{"compound": "Au2Ga3Zn3", "space_group": "R32", "method": "PET-OMAD-S (machine-learned potential)", "min. optical phonon freq. at Γ (imag. as negative) [cm-1]": 56.53}
{"compound": "As3LiO8", "space_group": "C2/m", "system": "+1.5% (001) biaxial strain", "method": "r²SCAN", "longest O bond length in the first coordination shell [angstrom]": 1.859, "out-of-plane strain normal to (001) [%]": -0.870}